{"compound": "amorphous In-Ga-Zn oxide (In:Ga:Zn = 1:2:1)", "system": "O atom (bonded to 1 In and 2 Ga; 3.68 Å from the defect) at interstitial H (charge +1; as a hydroxyl; nearest metals Ga at 2.4 Å, In at 2.6 Å, In at 2.7 Å, In at 2.9 Å and In at 3.0 Å)", "method": "r²SCAN", "remark": "not checked against measurements; a learned potential made the glass; without the cell's charged background, about 0.2 eV higher per unit of positive charge; with the core hole its sign may differ", "initial-state ΔBE(O 1s) vs. the O mean in the defect-free film [eV]": -0.12, "defect-induced initial-state shift in the O 1s binding energy of the same atom [eV]": -0.02}
{"compound": "aluminum nitride", "system": "Mg substitutional on Al, ground-state configuration in each charge state", "method": "HSE06", "remark": "not checked against measurements", "V_rel (q = -1, EF = VBM) [Å³]": 5.0, "relaxation volume at charge -1, Fermi level at the bottom of the conduction band [Å³]": -2.0, "gradient of formation energy against tensile biaxial strain, (001) plane, charge -1, p-type limit (EF at VBM) [meV/%]": -219, "dE_f/dε (uniaxial stress ∥ [100], tensile ε > 0, q = -1, EF = E_VBM) [meV/%]": -78}
{"compound": "gas-phase dissociation Zr(vinyl)Cl3 → Zr(vinyl)Cl2 + Cl", "method": "B2GP-PLYP-D3(BJ)//ωB97X-D3(BJ)", "remark": "not checked against measurements", "energy required to break the bond at T = 0 K [eV]": 4.97}
{"compound": "the 180° domain wall on (100) in polar orthorhombic (Pca21) ZrO2", "system": "with the tetragonal pattern kept and the polar layers in register", "method": "r2SCAN+rVV10", "remark": "not checked against measurements", "domain wall formation energy per unit area [mJ/m²]": 214.7, "barrier for the whole domain wall to move one step, with oxygen crossing the cation plane [mJ/m²]": 845.0, "ΔP_wall, oxygen crossing the cation plane [μC/cm2]": 132.8, "wall-normal expansion [pm]": 2}
{"compound": "a-In-Ga-O (cation ratio In:Ga = 3:1)", "system": "O atom (bonded to 3 In; 3.63 Å from the defect) at an O vacancy holding one H (charge -1; as H on metal; the missing O was bonded to 3 In and 1 Ga; nearest metals In at 2.0 Å, Ga at 2.1 Å, In at 2.5 Å, In at 3.3 Å and In at 3.6 Å)", "method": "HSE06 on r2SCAN geometries", "remark": "such values missed their lab check; a learned potential made the glass; it may ionize in a larger cell; metals trap two of the electrons, and in HSE06 such forms are almost never as stable as charge +1; includes a lasting rearrangement of the glass", "oxygen-17 quadrupolar coupling C_Q [MHz]": 5.32}
{"compound": "reaction Ru(cod)(CO)* → Ru(cod)* + CO* on Ru(0001)", "system": "cod: 1,5-cyclooctadiene", "method": "harmonic transition-state theory on r2SCAN+rVV10//rev-vdW-DF2", "remark": "the same calculation in rev-vdW-DF2 missed its lab check on barriers; an earlier saddle may be higher", "log10 of the rate constant of the forward reaction in s⁻¹ at 200 °C": 11.1, "log10 of the rate constant of the forward reaction in s⁻¹ at 300 °C": 11.4, "log10 of the rate constant of the forward reaction in s⁻¹ at 400 °C": 11.6, "log10 of the reverse rate constant in s⁻¹ at 300 °C, per site at unit coverages": 10.9}
{"compound": "gas-phase reaction V(NtBu)(OH)3 → V(NtBu)(OH)2 + OH", "method": "PBE0-D3(BJ)", "length of the V-O bond to the dissociating ligand before dissociation [Å]": 1.779, "sum of Wiberg-Mayer bond orders to the leaving ligand": 0.92, "compliance-based force constant of the bond that breaks [N/m]": 377, "total Bader charge of the departing ligand in the reactant complex [e]": -0.54, "unrelaxed electronic dissociation energy [kJ mol⁻¹]": 429}
{"compound": "iPrOH adsorbed on bare RuAl(110)", "system": "coverage 1.00 per nm², intact", "method": "r2SCAN+rVV10", "net Bader charge of the adsorbate [e]": 0.02, "adsorption-induced work function change [eV]": -1.04}
{"compound": "reaction Rh(cod)Cp(g) + 13 (CH3)2NNH2(g) → Rh(s) + 13 CH3NCH2(g) + 13 HCN(g) + 43/2 H2(g)", "system": "cod: 1,5-cyclooctadiene", "method": "rev-vdW-DF2", "remark": "this method missed its lab check, putting depositions too far uphill", "reaction energy without zero-point or thermal corrections [eV]": 24.10, "free energy change of the reaction at 200 °C, 1 bar of each gas [eV]": -5.73, "free energy change of the reaction at 300 °C, 1 bar of each gas [eV]": -10.64, "free energy change of the reaction at 400 °C, 1 bar of each gas [eV]": -15.61}
{"compound": "B-substituted GaN in the layered hexagonal phase, kept flat, with B at 4.17% cation-site occupancy", "system": "Ga₄₆B₂N₄₈ SQS supercell, one configuration, coherent with wurtzite (0001) at +3% biaxial strain", "method": "HSE06 on r2SCAN+rVV10 geometries", "remark": "not checked against measurements", "energy referenced to the wurtzite film [meV per formula unit]": 423.4}
{"compound": "4H-silicon carbide", "space_group": "P6₃mc, No. 186", "system": "N substitutional on C complexed with a B substitutional on Si, 4H polytype, charge 0, C3v symmetry, atom: the defect's B, with 3 C as neighbours", "method": "HSE06 at r2SCAN's lattice", "highest local vibrational mode (LVM) frequency with only this atom allowed to move [cm⁻¹]": 754}
{"compound": "AlCl₃ adsorbed on Ge(111)-(1×1)-Cl with monolayer Cl termination of the top Ge atoms", "system": "coverage 0.80 × 10¹⁴ cm⁻², molecular state", "method": "HSE06-D3//r2SCAN+rVV10", "remark": "not checked against measurements; counts from the monomer, though the vapour can be largely dimers", "binding energy to the surface (negative if bound) [eV]": -0.44}
{"compound": "gas-phase dissociative electron attachment e⁻ + NHSiMe3 → (CH3)2SiNH⁻ + CH3", "system": "parent molecule: trimethylsilylaminyl radical", "method": "CCSD(T)//ωB97X-D3(BJ)", "remark": "not checked against measurements", "thermodynamic threshold (T = 0 K) [eV]": 1.65}
{"compound": "the aqueous oxidation of the Si-C bond of Si(OH)3-CH3 (a cluster model of a low-k organosilicate) by H2SO5", "system": "3 further explicit waters, etchant at 1 mol/L, its parts already together, multistep oxidation", "method": "ωB97M-V/SMD//B3LYP-D4", "remark": "this method missed its lab check; probably too high, as this functional overestimates saddles with a long O-O bond", "gas-phase ΔEel part of the activation Gibbs energy at 25 °C [kJ mol⁻¹]": 117.9, "continuum solvation contribution to the Gibbs energy of activation at 25 °C [kJ mol⁻¹]": -21.0, "zero-point energy contribution to the Gibbs free energy of activation at 25 °C [kJ mol⁻¹]": 7.1, "thermal enthalpy contribution to the Gibbs free energy of activation at 25 °C [kJ mol⁻¹]": -4.9, "ΔG‡ − ΔH‡ at 25 °C (entropic term, −TΔS‡) [kJ mol⁻¹]": 62.9}
{"compound": "adsorbed layer of C atoms on Si-terminated NbSi₂(101̄2)", "system": "slab area 1.53 × 10⁻¹⁴ cm² per cell", "method": "r2SCAN+rVV10//rev-vdW-DF2", "remark": "not checked against measurements; the surface itself rearranges; at best metastable in rev-vdW-DF2; lies above a mixture of thinner and denser layers in rev-vdW-DF2", "E_form per adsorbate (mean, 7.8 nm⁻², reference states CH₄(g), H₂(g)) [eV]": 2.38, "E_form per adsorbate (mean, 9.1 nm⁻², reference states CH₄(g), H₂(g)) [eV]": 2.47, "E_form per adsorbate (mean, 9.8 nm⁻², reference states CH₄(g), H₂(g)) [eV]": 2.48}
{"compound": "a free-standing (101) film of 8 cation layers cut from monoclinic (P21/c) HfO2", "system": "bare", "method": "PBEsol in Quantum ESPRESSO on r2SCAN+rVV10 geometries", "remark": "not checked against measurements", "surface energy σ (mean of both faces) [J/m^2]": 1.74}
{"compound": "disilicon dinitride oxide", "space_group": "Cmc2₁, No. 36", "system": "Ni substitutional on Si, ground-state configuration in each charge state", "method": "DD-r2SCAN", "remark": "the supercell may bias an open shell's anisotropy; not checked against measurements", "minimum principal component of the elastic dipole tensor, charge state -1, Fermi level at the valence band maximum (positive for expansion) [eV]": 5.7, "P2 (principal elastic dipole components ordered P1 ≤ P2 ≤ P3, positive = expansive), q = -1, EF = E_VBM [eV]": 8.7, "largest elastic dipole eigenvalue at charge -1, Fermi energy at the valence-band maximum (positive if the lattice expands) [eV]": 12.2}
{"compound": "gaseous tetraethoxotitanium (Ti(OEt)4)", "system": "Ti atom (bonded to 4 O), single molecule in vacuum", "method": "r2SCAN ΔSCF on r2SCAN+rVV10 geometries", "remark": "less sure for a transition metal in a compound", "EB(Ti 2p3/2) − EB(Ti 2p3/2 of Ti bonded to 4 Cl in gas-phase TiCl₄) [eV]": -2.51, "initial-state component of the Ti 2p3/2 binding energy shift with respect to Ti coordinated by 4 Cl atoms in gaseous TiCl₄ [eV]": -2.65, "final-state component ΔE_final of the Ti 2p3/2 shift from Ti bonded to 4 Cl in TiCl₄ gas [eV]": 0.14}
{"compound": "niobium", "space_group": "Im3̄m, No. 229", "system": "Ru on a lattice site", "method": "optB86b-vdW on r2SCAN geometries", "remark": "not checked against measurements", "E_sol(Ru) vs. bulk Ru [eV]": -0.98}
{"compound": "β-Si₃N₄(0001) surface with OH and NH densities of 6.0 and 6.0 nm⁻², respectively", "system": "reaction Ru(dmbd)(CO)3 → Ru(dmbd)(CO)2* + CO (Ru(dmbd)(CO)3 = tricarbonyl(2,3-dimethylbutadiene)ruthenium), 1.50 nm² of surface per supercell", "method": "r2SCAN+rVV10", "remark": "the slab has a lower form", "final-state (FS) bond length of the new Ru–O bond [Å]": 2.35}
{"compound": "a-InGaZnO₄ cooled at a rate of 270 × 10¹² K/s", "system": "Zn atom (with a share of the trapped electrons; neighbours O at 1.89, 1.94 and 2.07 Å; nearest metal In at 2.50 Å; 3.5 Å from the defect) at interstitial H (charge -1; as a hydroxyl; nearest metals Ga at 2.5 Å, Zn at 2.6 Å, Ga at 2.6 Å, In at 2.8 Å and Ga at 3.0 Å)", "method": "r²SCAN", "remark": "such values missed their lab check; a learned potential made the glass; metals trap two of the electrons, and in HSE06 such forms are almost never as stable as charge +1; includes a lasting rearrangement of the glass", "⁶⁷Zn quadrupolar coupling constant C_Q [MHz]": 21.9, "EFG asymmetry parameter η": 0.21}
{"compound": "tantalum-doped 2H-MoSe₂ (P63/mmc) at a doping level of 3.2×10²⁰ atoms/cm³ (2% Mo-site substitution)", "system": "layered bulk, neutral dopants in a periodic supercell, undoped r2SCAN+rVV10 lattice parameters, without SOC", "method": "LAK on r2SCAN+rVV10 geometries", "remark": "not checked against measurements", "number of valence-band holes per acceptor": 1}
{"compound": "gaseous GaH2(OMe)⁻", "system": "doublet, anion of: dihydrido(methoxo)gallium", "method": "ωB97X-D3(BJ)", "q_Hirshfeld(Ga) [e]": -0.09, "Hirshfeld charge per terminal H on the central Ga atom [e]": -0.21, "Hirshfeld fragment charge of CH3O [e]": -0.48, "Hirshfeld atomic spin population of gallium": 0.78, "minimum Hirshfeld spin population ρs among H atoms bonded only to the central Ga": 0.06, "highest Hirshfeld spin population ρ_spin of an individual monatomic H ligand on the central Ga": 0.07}
{"compound": "gaseous Nb(NtBu)I3", "method": "PBE0-D3(BJ)", "r(Nb-N) between the central atom and the ligand [Å]": 1.711, "r(Nb-I) between the central atom and the ligand [Å]": 2.650, "IAO partial charge of the central Nb atom [e]": 0.93, "q_Bader(Nb), central atom [e]": 1.97}